{"compound": "hexagonal NaGeSb", "space_group": "P63mc", "method": "PBEsol", "polycrystalline shear modulus in the Voigt-Reuss-Hill approximation [GPa]": 17.19, "Young's modulus (Voigt–Reuss–Hill average) [GPa]": 43.24, "C11 [GPa]": 68.42, "C12 [GPa]": 18.53, "C13 [GPa]": 17.29, "C33 [GPa]": 36.34}
{"compound": "Na2ThBr5Cl", "space_group": "Cm", "method": "PET-OMat-S+D3(BJ) (machine-learned potential)", "polycrystalline shear modulus in the Voigt-Reuss-Hill approximation [GPa]": 6.02, "Young's modulus (Voigt–Reuss–Hill average) [GPa]": 15.42, "maximum zone-centre vibrational frequency of the computational cell [1/cm]": 250.9, "ΔH_mix relative to Na2ThBr6 (P-31m) and Na2ThCl6 (P-31m) [meV per atom]": 1.089, "ν (Hill average)": 0.281}
{"compound": "orthorhombic sodium lithium palladium oxide NaLiPd3O4", "space_group": "Imm2", "method": "MACE-MPA-0 (machine-learned potential)", "polycrystalline shear modulus in the Voigt-Reuss-Hill approximation [GPa]": 32.88, "Young's modulus (Voigt–Reuss–Hill average) [GPa]": 88.95, "maximum zone-centre vibrational frequency of the computational cell [1/cm]": 538.1, "ν (Hill average)": 0.353, "longitudinal sound velocity vl (polycrystalline) [km/s]": 4.803, "transverse elastic wave velocity in the polycrystal [km/s]": 2.291}
{"compound": "InGa5PSb5", "space_group": "Pmm2", "method": "PET-OMat-S (machine-learned potential)", "polycrystalline shear modulus in the Voigt-Reuss-Hill approximation [GPa]": 27.13, "Young's modulus (Voigt–Reuss–Hill average) [GPa]": 67.92, "ν (Hill average)": 0.252, "calculated Vickers hardness (empirical relation) [GPa]": 4.097, "longitudinal sound velocity vl (polycrystalline) [km/s]": 3.966, "transverse elastic wave velocity in the polycrystal [km/s]": 2.285}
{"compound": "Sr2PtZn", "space_group": "R3m", "method": "PET-OMAD-S (machine-learned potential)", "polycrystalline shear modulus in the Voigt-Reuss-Hill approximation [GPa]": 16.56, "Young's modulus (Voigt–Reuss–Hill average) [GPa]": 42.32, "C11 [GPa]": 69.97, "C12 [GPa]": 33.07, "C13 [GPa]": 11.83, "C33 [GPa]": 46.24}
{"compound": "hexagonal Ti-Ag-Ga compound Ti6AgGa", "space_group": "P-6m2", "method": "PET-OMat-S (machine-learned potential)", "polycrystalline shear modulus in the Voigt-Reuss-Hill approximation [GPa]": 50.28, "Young's modulus (Voigt–Reuss–Hill average) [GPa]": 130.8, "C11 [GPa]": 174.6, "C12 [GPa]": 78.87, "C13 [GPa]": 73.67, "C33 [GPa]": 180.3}
{"compound": "orthorhombic Al2Ga2AsSb3", "space_group": "Pmm2", "method": "PET-MAD-S 1.6 (machine-learned potential)", "polycrystalline shear modulus in the Voigt-Reuss-Hill approximation [GPa]": 30.89, "Young's modulus (Voigt–Reuss–Hill average) [GPa]": 77.76, "maximum zone-centre vibrational frequency of the computational cell [1/cm]": 335.0, "ΔH_mix relative to Ga4AsSb3 (Pmm2) and Al4AsSb3 (Pmm2) [meV per atom]": 4.849, "ν (Hill average)": 0.259, "calculated Vickers hardness (empirical relation) [GPa]": 4.664}
{"compound": "monoclinic C2SbO3", "space_group": "C2/m", "method": "MACE-MPA-0+D3(BJ) (machine-learned potential)", "remark": "doubtful: it relaxed to a cell whose proportions differ from the given one's by over 8%", "polycrystalline shear modulus in the Voigt-Reuss-Hill approximation [GPa]": 11.80, "Young's modulus (Voigt–Reuss–Hill average) [GPa]": 30.12, "maximum zone-centre vibrational frequency of the computational cell [1/cm]": 1688, "ν (Hill average)": 0.277}
{"compound": "tetragonal yttrium copper silicide YCu4Si2", "space_group": "I4/mmm", "method": "PET-OMat-S (machine-learned potential)", "polycrystalline shear modulus in the Voigt-Reuss-Hill approximation [GPa]": 38.29, "Young's modulus (Voigt–Reuss–Hill average) [GPa]": 103.3, "C11 [GPa]": 175.2, "C12 [GPa]": 104.1, "C13 [GPa]": 62.01, "C33 [GPa]": 220.9}
{"compound": "trigonal barium radium palladium oxide BaRaPd2O6", "space_group": "P3m1", "method": "PBEsol", "polycrystalline shear modulus in the Voigt-Reuss-Hill approximation [GPa]": 28.50, "Young's modulus (Voigt–Reuss–Hill average) [GPa]": 75.07, "C11 [GPa]": 118.1, "C12 [GPa]": 44.28, "C13 [GPa]": 26.90}
{"compound": "orthorhombic Al3PAsSb", "space_group": "C222", "method": "PET-OMat-S (machine-learned potential)", "polycrystalline shear modulus in the Voigt-Reuss-Hill approximation [GPa]": 36.65, "Young's modulus (Voigt–Reuss–Hill average) [GPa]": 92.29, "ν (Hill average)": 0.259, "calculated Vickers hardness (empirical relation) [GPa]": 5.534, "longitudinal sound velocity vl (polycrystalline) [km/s]": 5.701, "transverse elastic wave velocity in the polycrystal [km/s]": 3.251}
{"compound": "KCu2BiCl6", "space_group": "R-3", "method": "PET-OMAD-S (machine-learned potential)", "polycrystalline shear modulus in the Voigt-Reuss-Hill approximation [GPa]": 4.71, "Young's modulus (Voigt–Reuss–Hill average) [GPa]": 12.94, "C11 [GPa]": 31.76, "C12 [GPa]": 19.65, "C13 [GPa]": 13.29, "C33 [GPa]": 15.20}
{"compound": "cubic lanthanum scandium oxide La3ScO", "space_group": "Pm-3m", "method": "SevenNet-l3i5 (machine-learned potential)", "polycrystalline shear modulus in the Voigt-Reuss-Hill approximation [GPa]": 19.20, "Young's modulus (Voigt–Reuss–Hill average) [GPa]": 52.18, "C11 [GPa]": 93.80, "C12 [GPa]": 45.48, "C44 [GPa]": 16.46, "ν (Hill average)": 0.359}
{"compound": "monoclinic silver cadmium chloride AgCdCl3", "space_group": "C2/m", "method": "PBEsol", "polycrystalline shear modulus in the Voigt-Reuss-Hill approximation [GPa]": 8.16, "Young's modulus (Voigt–Reuss–Hill average) [GPa]": 22.18, "ν (Hill average)": 0.360, "longitudinal sound velocity vl (polycrystalline) [km/s]": 2.869, "transverse elastic wave velocity in the polycrystal [km/s]": 1.343, "Debye temperature ΘD from the average sound velocity [K]": 156.1}
{"compound": "orthorhombic scandium nickel rhodium boride Sc2Ni5RhB4", "space_group": "Cmmm", "method": "PET-OMat-S (machine-learned potential)", "polycrystalline shear modulus in the Voigt-Reuss-Hill approximation [GPa]": 111.8, "Young's modulus (Voigt–Reuss–Hill average) [GPa]": 284.9, "maximum zone-centre vibrational frequency of the computational cell [1/cm]": 697.3, "ν (Hill average)": 0.275, "longitudinal sound velocity vl (polycrystalline) [km/s]": 7.298, "transverse elastic wave velocity in the polycrystal [km/s]": 4.068}
{"compound": "orthorhombic CdSiPBi", "space_group": "I212121", "method": "LDA", "polycrystalline shear modulus in the Voigt-Reuss-Hill approximation [GPa]": 25.18, "Young's modulus (Voigt–Reuss–Hill average) [GPa]": 66.14, "maximum zone-centre vibrational frequency of the computational cell [1/cm]": 423.3, "ν (Hill average)": 0.313, "longitudinal sound velocity vl (polycrystalline) [km/s]": 3.870, "transverse elastic wave velocity in the polycrystal [km/s]": 2.018}
{"compound": "tetragonal Ir-Cu-Al compound Ir2CuAl", "space_group": "P4/mmm", "method": "PET-OMAD-S (machine-learned potential)", "polycrystalline shear modulus in the Voigt-Reuss-Hill approximation [GPa]": 100.1, "Young's modulus (Voigt–Reuss–Hill average) [GPa]": 262.4, "C11 [GPa]": 396.2, "C12 [GPa]": 105.5, "C13 [GPa]": 192.3, "C33 [GPa]": 312.6}
{"compound": "rhombohedral CaCN2", "space_group": "R-3m", "method": "PET-OMAD-S (machine-learned potential)", "polycrystalline shear modulus in the Voigt-Reuss-Hill approximation [GPa]": 15.74, "Young's modulus (Voigt–Reuss–Hill average) [GPa]": 43.97, "maximum zone-centre vibrational frequency of the computational cell [1/cm]": 2043, "ν (Hill average)": 0.397}
{"compound": "NaMgBi", "space_group": "R-3m", "method": "PBEsol", "polycrystalline shear modulus in the Voigt-Reuss-Hill approximation [GPa]": 16.92, "Young's modulus (Voigt–Reuss–Hill average) [GPa]": 42.10, "C11 [GPa]": 53.73, "C12 [GPa]": 17.86, "C13 [GPa]": 14.28}
{"compound": "orthorhombic magnesium gallium tin nitride MgGa2SnN4", "space_group": "Pmm2", "method": "PBEsol", "polycrystalline shear modulus in the Voigt-Reuss-Hill approximation [GPa]": 74.95, "Young's modulus (Voigt–Reuss–Hill average) [GPa]": 192.8, "ν (Hill average)": 0.286, "longitudinal sound velocity vl (polycrystalline) [km/s]": 6.718, "transverse elastic wave velocity in the polycrystal [km/s]": 3.676}
{"compound": "Cs2NaRhI4Br2", "space_group": "C2/m", "method": "PBEsol", "polycrystalline shear modulus in the Voigt-Reuss-Hill approximation [GPa]": 4.20, "Young's modulus (Voigt–Reuss–Hill average) [GPa]": 10.68, "ν (Hill average)": 0.271, "longitudinal sound velocity vl (polycrystalline) [km/s]": 1.705, "transverse elastic wave velocity in the polycrystal [km/s]": 0.955}
{"compound": "monoclinic calcium zinc oxide Ca3ZnO4", "space_group": "Pm", "method": "rigid-ion Morse (force field)", "polycrystalline shear modulus in the Voigt-Reuss-Hill approximation [GPa]": 19.87, "Young's modulus (Voigt–Reuss–Hill average) [GPa]": 55.50, "ν (Hill average)": 0.397, "longitudinal sound velocity vl (polycrystalline) [km/s]": 5.891, "transverse elastic wave velocity in the polycrystal [km/s]": 2.440, "Debye temperature ΘD from the average sound velocity [K]": 329.5}
{"compound": "Ca6SeTe5", "space_group": "C2/m", "method": "PET-OMAD-S (machine-learned potential)", "polycrystalline shear modulus in the Voigt-Reuss-Hill approximation [GPa]": 25.67, "Young's modulus (Voigt–Reuss–Hill average) [GPa]": 63.61, "ν (Hill average)": 0.239, "longitudinal sound velocity vl (polycrystalline) [km/s]": 4.124, "transverse elastic wave velocity in the polycrystal [km/s]": 2.416, "Debye temperature ΘD from the average sound velocity [K]": 256.3}
{"compound": "monoclinic lanthanum yttrium copper oxide LaY2Cu3O6", "space_group": "C2/m", "method": "PBEsol", "polycrystalline shear modulus in the Voigt-Reuss-Hill approximation [GPa]": 32.03, "Young's modulus (Voigt–Reuss–Hill average) [GPa]": 88.31, "maximum zone-centre vibrational frequency of the computational cell [1/cm]": 667.9, "ΔH_mix relative to YCuO2 (R-3m) and LaCuO2 (R-3m) [meV per atom]": 8.503, "ν (Hill average)": 0.379, "longitudinal sound velocity vl (polycrystalline) [km/s]": 5.592}